Relaxed structures from a DFT study of an adlayer of NiCp on Al-terminated NiAl(100)

They can include metastable forms and reference structures, such as a clean host or a free molecule. Learned potentials proposed many of the starting structures, and made any amorphous part.

A slab (Al72C15H15Ni57), relaxed in rev-vdW-DF2 with the first 72 atoms held:
159
Lattice="12.2214 0 0 0 12.2214 0 0 0 27.5" pbc="T T F"
Al 2.037 0 6
Al 6.111 0 6
Al 10.184 0 6
Al 0 2.037 6
Al 4.074 2.037 6
Al 8.148 2.037 6
Al 2.037 4.074 6
Al 6.111 4.074 6
Al 10.184 4.074 6
Al 0 6.111 6
Al 4.074 6.111 6
Al 8.148 6.111 6
Al 2.037 8.148 6
Al 6.111 8.148 6
Al 10.184 8.148 6
Al 0 10.184 6
Al 4.074 10.184 6
Al 8.148 10.184 6
Ni 0 0 7.44
Ni 4.074 0 7.44
Ni 8.148 0 7.44
Ni 2.037 2.037 7.44
Ni 6.111 2.037 7.44
Ni 10.184 2.037 7.44
Ni 0 4.074 7.44
Ni 4.074 4.074 7.44
Ni 8.148 4.074 7.44
Ni 2.037 6.111 7.44
Ni 6.111 6.111 7.44
Ni 10.184 6.111 7.44
Ni 0 8.148 7.44
Ni 4.074 8.148 7.44
Ni 8.148 8.148 7.44
Ni 2.037 10.184 7.44
Ni 6.111 10.184 7.44
Ni 10.184 10.184 7.44
Al 2.037 0 8.881
Al 6.111 0 8.881
Al 10.184 0 8.881
Al 0 2.037 8.881
Al 4.074 2.037 8.881
Al 8.148 2.037 8.881
Al 2.037 4.074 8.881
Al 6.111 4.074 8.881
Al 10.184 4.074 8.881
Al 0 6.111 8.881
Al 4.074 6.111 8.881
Al 8.148 6.111 8.881
Al 2.037 8.148 8.881
Al 6.111 8.148 8.881
Al 10.184 8.148 8.881
Al 0 10.184 8.881
Al 4.074 10.184 8.881
Al 8.148 10.184 8.881
Ni 0 0 10.321
Ni 4.074 0 10.321
Ni 8.148 0 10.321
Ni 2.037 2.037 10.321
Ni 6.111 2.037 10.321
Ni 10.184 2.037 10.321
Ni 0 4.074 10.321
Ni 4.074 4.074 10.321
Ni 8.148 4.074 10.321
Ni 2.037 6.111 10.321
Ni 6.111 6.111 10.321
Ni 10.184 6.111 10.321
Ni 0 8.148 10.321
Ni 4.074 8.148 10.321
Ni 8.148 8.148 10.321
Ni 2.037 10.184 10.321
Ni 6.111 10.184 10.321
Ni 10.184 10.184 10.321
Al 2.044 0.008 11.767
Al 6.12 0.005 11.782
Al 0.006 2.045 11.769
Al 4.07 2.041 11.788
Al 8.146 2.035 11.777
Al 2.039 4.073 11.79
Al 6.108 4.064 11.782
Al 10.178 4.07 11.768
Al 0.004 6.118 11.785
Al 4.062 6.109 11.783
Al 8.15 6.119 11.773
Al 2.036 8.145 11.778
Al 6.119 8.151 11.773
Al 10.182 8.156 11.784
Al 4.071 10.177 11.766
Al 8.16 10.181 11.783
Al 12.214 10.173 11.774
Al 10.174 12.214 11.775
Ni 8.148 4.062 13.243
Ni 12.195 4.076 13.245
Ni 6.116 6.118 13.193
Ni 10.184 6.125 13.197
Ni 4.064 8.15 13.247
Ni 6.13 10.188 13.191
Ni 4.079 12.196 13.232
Ni 12.219 12.217 13.152
Ni 8.163 0.02 13.276
Ni 2.044 2.047 13.276
Ni 6.092 2.018 13.271
Ni 10.197 2.024 13.261
Ni 4.081 4.084 13.307
Ni 2.018 6.097 13.283
Ni 0.023 8.161 13.272
Ni 2.027 10.2 13.255
Ni 10.173 10.168 13.27
Ni 8.156 8.151 13.364
Al 4.083 2.004 14.642
Al 8.146 2.035 14.62
Al 12.211 2.003 14.615
Al 2.005 4.082 14.644
Al 6.117 4.098 14.632
Al 10.191 4.099 14.607
Al 4.099 6.121 14.632
Al 8.142 6.088 14.617
Al 6.094 8.147 14.615
Al 2.038 8.155 14.626
Al 4.104 10.198 14.605
Al 2.009 12.212 14.609
Al 12.19 6.106 14.677
Al 10.226 8.122 14.657
Al 8.125 10.222 14.655
Al 12.216 10.229 14.653
Al 6.104 12.194 14.677
Al 10.234 12.21 14.653
Ni 2.029 2.015 16.015
Ni 8.163 4.057 16.017
Ni 4.075 8.185 16.016
H 9.264 1.924 17.65
C 0.79 2.111 17.739
C 8.792 2.904 17.689
C 1.705 3.214 17.745
C 9.466 4.168 17.689
H 10.542 4.328 17.684
H 1.802 7.61 17.749
C 2.85 7.902 17.73
C 3.35 9.242 17.709
H 5.455 10.037 17.747
H 2.743 10.144 17.677
H 3.781 0.564 17.798
C 1.555 0.902 17.761
C 2.941 1.255 17.78
H 11.927 2.175 17.778
H 6.61 2.391 17.804
C 3.033 2.682 17.77
C 7.388 3.152 17.783
H 3.954 3.26 17.789
H 1.434 4.268 17.774
C 7.191 4.566 17.843
C 8.473 5.197 17.783
H 8.673 6.265 17.846
C 3.973 7.015 17.79
C 5.164 7.81 17.803
C 4.778 9.186 17.753
H 1.143 12.117 17.785
H 6.233 5.071 17.938
H 3.92 5.931 17.867
H 6.185 7.443 17.874

A slab (Al72C20H20Ni58), relaxed in rev-vdW-DF2 with the first 72 atoms held:
170
Lattice="12.2214 0 0 0 12.2214 0 0 0 27.5" pbc="T T F"
Al 2.037 0 6
Al 6.111 0 6
Al 10.184 0 6
Al 0 2.037 6
Al 4.074 2.037 6
Al 8.148 2.037 6
Al 2.037 4.074 6
Al 6.111 4.074 6
Al 10.184 4.074 6
Al 0 6.111 6
Al 4.074 6.111 6
Al 8.148 6.111 6
Al 2.037 8.148 6
Al 6.111 8.148 6
Al 10.184 8.148 6
Al 0 10.184 6
Al 4.074 10.184 6
Al 8.148 10.184 6
Ni 0 0 7.44
Ni 4.074 0 7.44
Ni 8.148 0 7.44
Ni 2.037 2.037 7.44
Ni 6.111 2.037 7.44
Ni 10.184 2.037 7.44
Ni 0 4.074 7.44
Ni 4.074 4.074 7.44
Ni 8.148 4.074 7.44
Ni 2.037 6.111 7.44
Ni 6.111 6.111 7.44
Ni 10.184 6.111 7.44
Ni 0 8.148 7.44
Ni 4.074 8.148 7.44
Ni 8.148 8.148 7.44
Ni 2.037 10.184 7.44
Ni 6.111 10.184 7.44
Ni 10.184 10.184 7.44
Al 2.037 0 8.881
Al 6.111 0 8.881
Al 10.184 0 8.881
Al 0 2.037 8.881
Al 4.074 2.037 8.881
Al 8.148 2.037 8.881
Al 2.037 4.074 8.881
Al 6.111 4.074 8.881
Al 10.184 4.074 8.881
Al 0 6.111 8.881
Al 4.074 6.111 8.881
Al 8.148 6.111 8.881
Al 2.037 8.148 8.881
Al 6.111 8.148 8.881
Al 10.184 8.148 8.881
Al 0 10.184 8.881
Al 4.074 10.184 8.881
Al 8.148 10.184 8.881
Ni 0 0 10.321
Ni 4.074 0 10.321
Ni 8.148 0 10.321
Ni 2.037 2.037 10.321
Ni 6.111 2.037 10.321
Ni 10.184 2.037 10.321
Ni 0 4.074 10.321
Ni 4.074 4.074 10.321
Ni 8.148 4.074 10.321
Ni 2.037 6.111 10.321
Ni 6.111 6.111 10.321
Ni 10.184 6.111 10.321
Ni 0 8.148 10.321
Ni 4.074 8.148 10.321
Ni 8.148 8.148 10.321
Ni 2.037 10.184 10.321
Ni 6.111 10.184 10.321
Ni 10.184 10.184 10.321
Al 2.045 0.001 11.778
Al 6.109 0.01 11.775
Al 10.183 0.009 11.778
Al -0.001 2.029 11.774
Al 4.074 2.031 11.779
Al 8.154 2.038 11.78
Al 2.046 4.076 11.775
Al 6.111 4.074 11.786
Al 10.175 4.073 11.774
Al 0.001 6.12 11.774
Al 4.067 6.111 11.78
Al 8.147 6.117 11.78
Al 2.037 8.14 11.778
Al 6.112 8.139 11.774
Al 10.175 8.148 11.779
Al 0 10.185 11.781
Al 4.064 10.187 11.774
Al 8.156 10.184 11.774
Ni 6.14 2.043 13.248
Ni 4.079 4.046 13.247
Ni 0.001 4.075 13.168
Ni 8.142 4.104 13.249
Ni 6.082 6.106 13.248
Ni 12.189 8.156 13.239
Ni 2.029 10.155 13.239
Ni 6.109 10.186 13.168
Ni 10.192 10.216 13.237
Ni 0.03 12.214 13.237
Ni 4.066 0.01 13.262
Ni 2.029 2.047 13.3
Ni 10.175 2.03 13.263
Ni 2.045 6.12 13.262
Ni 10.191 6.104 13.3
Ni 8.155 8.139 13.263
Ni 4.081 8.157 13.299
Ni 8.139 12.216 13.301
Al 4.106 2.046 14.629
Al 8.14 2.069 14.632
Al 12.217 2.065 14.622
Al 2.008 4.081 14.628
Al 10.214 4.07 14.624
Al 0.004 6.085 14.622
Al 4.08 6.08 14.631
Al 8.116 6.106 14.633
Al 2.002 8.16 14.625
Al 6.114 8.177 14.622
Al 10.193 8.183 14.632
Al 4.1 10.191 14.626
Al 8.121 10.182 14.619
Al 2.026 12.188 14.625
Al 6.104 12.194 14.628
Al 10.219 12.213 14.629
Al 6.11 4.076 14.692
Al 12.219 10.186 14.695
Ni 4.055 0.005 16.032
Ni 10.189 2.027 16.03
Ni 2.034 6.131 16.031
Ni 8.154 8.157 16.029
H 2.027 1.325 17.621
H 3.31 8.166 17.649
C 2.949 0.751 17.69
C 9.507 0.917 17.714
C 4.275 1.288 17.718
C 8.9 2.214 17.715
H 4.544 2.343 17.711
H 7.832 2.428 17.709
H 4.345 5.654 17.746
H 7.723 5.83 17.74
C 3.289 5.916 17.738
C 7.944 6.896 17.733
H 10.194 6.963 17.707
C 2.742 7.239 17.704
C 9.245 7.494 17.732
H 8.982 12.186 17.672
C 5.19 0.193 17.829
H 11.662 0.29 17.815
C 10.923 1.09 17.798
C 9.946 3.188 17.802
C 2.198 4.994 17.827
C 0.982 5.747 17.847
C 1.319 7.134 17.769
C 6.977 7.95 17.794
H 0.618 7.966 17.76
C 9.081 8.913 17.791
C 7.681 9.194 17.832
H 9.885 9.646 17.801
H 2.207 10.853 17.783
C 3.044 11.549 17.781
H 6.271 0.276 17.921
C 11.194 2.492 17.855
H 12.177 2.948 17.945
H 2.288 3.913 17.919
H 9.807 4.264 17.871
H 12.2 5.338 17.935
H 5.899 7.818 17.858
H 7.23 10.181 17.901
C 4.428 11.204 17.869
H 4.829 10.2 17.978

A slab (Al72C20H20Ni58), relaxed in rev-vdW-DF2 with the first 72 atoms held:
170
Lattice="12.2214 0 0 0 12.2214 0 0 0 27.5" pbc="T T F"
Al 2.037 0 6
Al 6.111 0 6
Al 10.184 0 6
Al 0 2.037 6
Al 4.074 2.037 6
Al 8.148 2.037 6
Al 2.037 4.074 6
Al 6.111 4.074 6
Al 10.184 4.074 6
Al 0 6.111 6
Al 4.074 6.111 6
Al 8.148 6.111 6
Al 2.037 8.148 6
Al 6.111 8.148 6
Al 10.184 8.148 6
Al 0 10.184 6
Al 4.074 10.184 6
Al 8.148 10.184 6
Ni 0 0 7.44
Ni 4.074 0 7.44
Ni 8.148 0 7.44
Ni 2.037 2.037 7.44
Ni 6.111 2.037 7.44
Ni 10.184 2.037 7.44
Ni 0 4.074 7.44
Ni 4.074 4.074 7.44
Ni 8.148 4.074 7.44
Ni 2.037 6.111 7.44
Ni 6.111 6.111 7.44
Ni 10.184 6.111 7.44
Ni 0 8.148 7.44
Ni 4.074 8.148 7.44
Ni 8.148 8.148 7.44
Ni 2.037 10.184 7.44
Ni 6.111 10.184 7.44
Ni 10.184 10.184 7.44
Al 2.037 0 8.881
Al 6.111 0 8.881
Al 10.184 0 8.881
Al 0 2.037 8.881
Al 4.074 2.037 8.881
Al 8.148 2.037 8.881
Al 2.037 4.074 8.881
Al 6.111 4.074 8.881
Al 10.184 4.074 8.881
Al 0 6.111 8.881
Al 4.074 6.111 8.881
Al 8.148 6.111 8.881
Al 2.037 8.148 8.881
Al 6.111 8.148 8.881
Al 10.184 8.148 8.881
Al 0 10.184 8.881
Al 4.074 10.184 8.881
Al 8.148 10.184 8.881
Ni 0 0 10.321
Ni 4.074 0 10.321
Ni 8.148 0 10.321
Ni 2.037 2.037 10.321
Ni 6.111 2.037 10.321
Ni 10.184 2.037 10.321
Ni 0 4.074 10.321
Ni 4.074 4.074 10.321
Ni 8.148 4.074 10.321
Ni 2.037 6.111 10.321
Ni 6.111 6.111 10.321
Ni 10.184 6.111 10.321
Ni 0 8.148 10.321
Ni 4.074 8.148 10.321
Ni 8.148 8.148 10.321
Ni 2.037 10.184 10.321
Ni 6.111 10.184 10.321
Ni 10.184 10.184 10.321
Al 2.037 0 11.782
Al 10.193 0.001 11.774
Al 4.074 2.045 11.778
Al 8.149 2.046 11.774
Al 12.213 2.037 11.778
Al 2.038 4.065 11.774
Al 6.104 4.074 11.78
Al 10.184 4.067 11.78
Al 4.083 6.11 11.775
Al 8.148 6.111 11.786
Al 12.212 6.112 11.774
Al 10.191 8.147 11.78
Al 2.036 8.156 11.774
Al 6.111 8.154 11.78
Al -0.001 10.176 11.779
Al 4.082 10.184 11.778
Al 8.146 10.175 11.775
Al 6.102 12.22 11.774
Ni 4.066 0.031 13.239
Ni 8.147 -0.001 13.168
Ni 2.006 2.029 13.239
Ni 8.119 4.079 13.247
Ni 2.037 6.111 13.169
Ni 6.116 6.139 13.248
Ni 10.18 6.082 13.248
Ni 8.176 8.143 13.248
Ni 2.067 10.192 13.238
Ni 0.008 12.19 13.238
Ni 6.119 2.029 13.3
Ni 10.193 2.046 13.263
Ni 0.007 4.081 13.3
Ni 4.083 4.066 13.262
Ni 4.066 8.139 13.3
Ni 12.212 8.156 13.263
Ni 6.103 10.175 13.263
Ni 10.176 10.192 13.3
Al 10.158 0.003 14.621
Al 0.01 2.003 14.629
Al 4.039 2.027 14.628
Al 8.152 2.008 14.625
Al 2.041 4.1 14.623
Al 6.118 4.105 14.631
Al 10.153 4.08 14.633
Al 0.029 6.115 14.623
Al 4.045 6.105 14.626
Al 2.032 8.121 14.623
Al 6.143 8.14 14.631
Al 10.177 8.117 14.63
Al 0.035 10.194 14.63
Al 4.063 10.219 14.626
Al 8.141 10.213 14.628
Al 6.138 12.217 14.624
Al 2.036 0 14.695
Al 8.148 6.11 14.691
Ni 10.198 2.031 16.03
Ni 4.072 4.059 16.032
Ni 0.001 8.159 16.031
Ni 6.094 10.186 16.032
H 4.038 8.922 17.635
H 5.353 2.035 17.658
C 11.3 2.709 17.72
C 4.789 2.964 17.71
H 0.021 3.252 17.681
C 9.992 3.292 17.734
C 5.341 4.285 17.727
H 9.758 4.355 17.741
H 6.398 4.543 17.726
H 9.88 7.684 17.707
H 6.532 7.842 17.717
C 10.941 7.928 17.716
C 6.288 8.903 17.721
C 11.51 9.242 17.718
C 4.975 9.473 17.697
H 10.958 10.179 17.677
H 11.968 0.566 17.786
C 9.758 0.991 17.841
C 11.155 1.289 17.784
H 2.662 2.246 17.789
C 9.039 2.226 17.809
C 3.366 3.075 17.785
C 4.254 5.213 17.816
C 12.015 6.985 17.798
C 0.709 9.11 17.801
H 1.424 9.931 17.82
C 7.23 9.976 17.825
C 5.106 10.894 17.783
H 4.287 11.61 17.785
H 7.96 2.345 17.884
C 3.036 4.464 17.853
H 2.035 4.878 17.944
H 11.906 5.905 17.865
H 4.349 6.293 17.897
H 2.016 7.289 17.943
C 1.021 7.717 17.853
H 8.309 9.866 17.913
C 6.499 11.204 17.864
H 9.321 12.22 17.919
H 6.926 12.199 17.966

A slab (Al72C20H20Ni58), relaxed in rev-vdW-DF2 with the first 72 atoms held:
170
Lattice="12.2214 0 0 0 12.2214 0 0 0 27.5" pbc="T T F"
Al 2.037 0 6
Al 6.111 0 6
Al 10.184 0 6
Al 0 2.037 6
Al 4.074 2.037 6
Al 8.148 2.037 6
Al 2.037 4.074 6
Al 6.111 4.074 6
Al 10.184 4.074 6
Al 0 6.111 6
Al 4.074 6.111 6
Al 8.148 6.111 6
Al 2.037 8.148 6
Al 6.111 8.148 6
Al 10.184 8.148 6
Al 0 10.184 6
Al 4.074 10.184 6
Al 8.148 10.184 6
Ni 0 0 7.44
Ni 4.074 0 7.44
Ni 8.148 0 7.44
Ni 2.037 2.037 7.44
Ni 6.111 2.037 7.44
Ni 10.184 2.037 7.44
Ni 0 4.074 7.44
Ni 4.074 4.074 7.44
Ni 8.148 4.074 7.44
Ni 2.037 6.111 7.44
Ni 6.111 6.111 7.44
Ni 10.184 6.111 7.44
Ni 0 8.148 7.44
Ni 4.074 8.148 7.44
Ni 8.148 8.148 7.44
Ni 2.037 10.184 7.44
Ni 6.111 10.184 7.44
Ni 10.184 10.184 7.44
Al 2.037 0 8.881
Al 6.111 0 8.881
Al 10.184 0 8.881
Al 0 2.037 8.881
Al 4.074 2.037 8.881
Al 8.148 2.037 8.881
Al 2.037 4.074 8.881
Al 6.111 4.074 8.881
Al 10.184 4.074 8.881
Al 0 6.111 8.881
Al 4.074 6.111 8.881
Al 8.148 6.111 8.881
Al 2.037 8.148 8.881
Al 6.111 8.148 8.881
Al 10.184 8.148 8.881
Al 0 10.184 8.881
Al 4.074 10.184 8.881
Al 8.148 10.184 8.881
Ni 0 0 10.321
Ni 4.074 0 10.321
Ni 8.148 0 10.321
Ni 2.037 2.037 10.321
Ni 6.111 2.037 10.321
Ni 10.184 2.037 10.321
Ni 0 4.074 10.321
Ni 4.074 4.074 10.321
Ni 8.148 4.074 10.321
Ni 2.037 6.111 10.321
Ni 6.111 6.111 10.321
Ni 10.184 6.111 10.321
Ni 0 8.148 10.321
Ni 4.074 8.148 10.321
Ni 8.148 8.148 10.321
Ni 2.037 10.184 10.321
Ni 6.111 10.184 10.321
Ni 10.184 10.184 10.321
Al 2.037 0 11.781
Al 6.102 -0.001 11.774
Al 10.193 0.001 11.774
Al 4.074 2.046 11.778
Al 8.149 2.047 11.774
Al 12.213 2.038 11.778
Al 2.038 4.065 11.774
Al 6.104 4.074 11.78
Al 10.184 4.067 11.78
Al 4.083 6.11 11.775
Al 8.147 6.111 11.786
Al 12.212 6.112 11.774
Al 10.191 8.148 11.78
Al 2.036 8.157 11.774
Al 6.111 8.154 11.78
Al -0.001 10.176 11.778
Al 4.082 10.184 11.778
Al 8.146 10.175 11.775
Ni 4.066 0.032 13.238
Ni 8.148 0.001 13.168
Ni 2.006 2.029 13.239
Ni 8.118 4.08 13.248
Ni 2.036 6.111 13.168
Ni 6.115 6.14 13.248
Ni 10.179 6.082 13.247
Ni 8.176 8.143 13.248
Ni 2.067 10.193 13.238
Ni 0.008 12.192 13.238
Ni 6.118 2.03 13.3
Ni 10.192 2.046 13.263
Ni 0.007 4.082 13.298
Ni 4.082 4.066 13.262
Ni 4.066 8.14 13.301
Ni 12.212 8.156 13.263
Ni 6.103 10.176 13.262
Ni 10.176 10.192 13.3
Al 10.158 0.005 14.622
Al 0.01 2.003 14.629
Al 4.039 2.028 14.627
Al 8.152 2.009 14.624
Al 2.04 4.101 14.622
Al 6.117 4.106 14.632
Al 10.153 4.081 14.631
Al 0.028 6.117 14.626
Al 4.044 6.106 14.626
Al 2.032 8.121 14.622
Al 6.142 8.142 14.63
Al 10.177 8.116 14.631
Al 0.034 10.195 14.627
Al 4.064 10.221 14.627
Al 8.142 10.215 14.626
Al 6.137 12.218 14.624
Al 2.037 0 14.695
Al 8.147 6.111 14.692
Ni 10.197 2.036 16.03
Ni 4.069 4.061 16.031
Ni 0.002 8.163 16.03
Ni 6.096 10.188 16.031
H 4.017 8.979 17.649
H 5.34 2.034 17.662
C 11.271 2.76 17.719
C 4.778 2.965 17.711
C 9.944 3.295 17.729
H 12.194 3.334 17.676
C 5.333 4.284 17.731
H 9.673 4.35 17.729
H 6.391 4.539 17.733
H 9.882 7.747 17.725
H 6.479 7.827 17.707
C 10.946 7.975 17.725
C 6.266 8.895 17.714
C 11.537 9.279 17.708
C 4.969 9.503 17.701
H 11 10.225 17.659
H 12.013 0.64 17.795
C 9.79 0.988 17.843
C 11.175 1.335 17.788
C 9.028 2.197 17.806
H 2.648 2.252 17.783
C 3.355 3.08 17.782
C 3.027 4.469 17.849
C 4.248 5.215 17.816
C 12.005 7.016 17.814
C 0.734 9.126 17.785
H 1.462 9.935 17.789
C 7.239 9.941 17.814
C 5.142 10.919 17.791
H 4.343 11.658 17.802
H 7.946 2.279 17.88
H 2.027 4.885 17.936
H 11.879 5.938 17.894
H 4.344 6.295 17.897
H 2.012 7.285 17.943
C 1.024 7.728 17.853
H 8.315 9.8 17.892
C 6.543 11.189 17.863
H 9.388 12.203 17.927
H 6.999 12.171 17.962

A slab (Al72C20H20Ni58), relaxed in rev-vdW-DF2 with the first 72 atoms held:
170
Lattice="12.2214 0 0 0 12.2214 0 0 0 27.5" pbc="T T F"
Al 2.037 0 6
Al 6.111 0 6
Al 10.184 0 6
Al 0 2.037 6
Al 4.074 2.037 6
Al 8.148 2.037 6
Al 2.037 4.074 6
Al 6.111 4.074 6
Al 10.184 4.074 6
Al 0 6.111 6
Al 4.074 6.111 6
Al 8.148 6.111 6
Al 2.037 8.148 6
Al 6.111 8.148 6
Al 10.184 8.148 6
Al 0 10.184 6
Al 4.074 10.184 6
Al 8.148 10.184 6
Ni 0 0 7.44
Ni 4.074 0 7.44
Ni 8.148 0 7.44
Ni 2.037 2.037 7.44
Ni 6.111 2.037 7.44
Ni 10.184 2.037 7.44
Ni 0 4.074 7.44
Ni 4.074 4.074 7.44
Ni 8.148 4.074 7.44
Ni 2.037 6.111 7.44
Ni 6.111 6.111 7.44
Ni 10.184 6.111 7.44
Ni 0 8.148 7.44
Ni 4.074 8.148 7.44
Ni 8.148 8.148 7.44
Ni 2.037 10.184 7.44
Ni 6.111 10.184 7.44
Ni 10.184 10.184 7.44
Al 2.037 0 8.881
Al 6.111 0 8.881
Al 10.184 0 8.881
Al 0 2.037 8.881
Al 4.074 2.037 8.881
Al 8.148 2.037 8.881
Al 2.037 4.074 8.881
Al 6.111 4.074 8.881
Al 10.184 4.074 8.881
Al 0 6.111 8.881
Al 4.074 6.111 8.881
Al 8.148 6.111 8.881
Al 2.037 8.148 8.881
Al 6.111 8.148 8.881
Al 10.184 8.148 8.881
Al 0 10.184 8.881
Al 4.074 10.184 8.881
Al 8.148 10.184 8.881
Ni 0 0 10.321
Ni 4.074 0 10.321
Ni 8.148 0 10.321
Ni 2.037 2.037 10.321
Ni 6.111 2.037 10.321
Ni 10.184 2.037 10.321
Ni 0 4.074 10.321
Ni 4.074 4.074 10.321
Ni 8.148 4.074 10.321
Ni 2.037 6.111 10.321
Ni 6.111 6.111 10.321
Ni 10.184 6.111 10.321
Ni 0 8.148 10.321
Ni 4.074 8.148 10.321
Ni 8.148 8.148 10.321
Ni 2.037 10.184 10.321
Ni 6.111 10.184 10.321
Ni 10.184 10.184 10.321
Al 2.035 0.009 11.778
Al 6.118 0.001 11.778
Al 10.183 0.01 11.775
Al 0.006 2.037 11.78
Al 4.072 2.028 11.774
Al 8.148 2.03 11.779
Al 2.027 4.073 11.775
Al 6.12 4.075 11.774
Al 10.184 4.074 11.786
Al -0.001 6.117 11.78
Al 4.074 6.12 11.774
Al 8.141 6.11 11.78
Al 2.028 8.147 11.779
Al 6.11 8.139 11.778
Al 10.185 8.138 11.774
Al 0.008 10.184 11.774
Al 4.073 10.184 11.781
Al 8.138 10.186 11.774
Ni 10.212 2.042 13.248
Ni 8.152 4.045 13.246
Ni 4.073 4.074 13.168
Ni 12.216 4.103 13.246
Ni 10.155 6.105 13.248
Ni 4.041 8.155 13.239
Ni 2.044 10.214 13.237
Ni 6.101 10.154 13.237
Ni 10.183 10.185 13.169
Ni 4.103 12.213 13.239
Ni 8.138 0.009 13.262
Ni 2.027 2.029 13.263
Ni 6.102 2.046 13.297
Ni 2.044 6.103 13.3
Ni 6.119 6.119 13.263
Ni 0.007 8.139 13.263
Ni 8.153 8.155 13.3
Ni 12.212 12.214 13.301
Al 8.177 2.044 14.63
Al 4.069 2.064 14.622
Al 12.213 2.07 14.633
Al 2.064 4.067 14.627
Al 6.081 4.079 14.627
Al 4.076 6.083 14.622
Al 8.153 6.078 14.633
Al 12.19 6.103 14.629
Al 2.045 8.183 14.633
Al 6.075 8.158 14.626
Al 10.187 8.177 14.62
Al 8.172 10.19 14.622
Al 12.194 10.18 14.623
Al 2.07 12.211 14.626
Al 6.099 12.187 14.627
Al 10.177 12.193 14.626
Al 10.183 4.074 14.692
Al 4.072 10.184 14.696
Ni 8.128 0 16.031
Ni 2.039 2.021 16.03
Ni 6.103 6.125 16.03
Ni 0.005 8.149 16.03
H 0.833 12.158 17.645
C 7.046 0.737 17.71
C 1.364 0.885 17.699
H 6.123 1.312 17.656
C 8.375 1.268 17.724
C 0.765 2.185 17.729
H 8.648 2.322 17.72
H 11.921 2.406 17.734
H 8.431 5.739 17.749
H 11.708 5.812 17.701
C 7.365 5.959 17.738
H 1.99 6.868 17.704
C 11.961 6.871 17.712
C 6.764 7.258 17.706
C 1.058 7.428 17.733
H 7.294 8.207 17.66
H 3.516 0.244 17.768
C 9.286 0.167 17.813
C 2.783 1.048 17.774
C 1.818 3.151 17.825
C 6.314 4.992 17.824
C 5.068 5.693 17.845
C 5.345 7.093 17.77
H 4.61 7.895 17.76
H 9.944 7.855 17.834
C 11.026 7.954 17.78
C 0.938 8.85 17.812
C 11.768 9.175 17.844
H 1.764 9.558 17.842
H 6.295 10.843 17.794
C 7.135 11.534 17.788
H 10.368 0.245 17.893
C 3.062 2.446 17.854
H 4.049 2.894 17.944
H 6.45 3.916 17.911
H 1.685 4.227 17.913
H 4.082 5.243 17.927
H 8.917 10.175 17.95
H 11.347 10.173 17.927
C 8.519 11.182 17.854
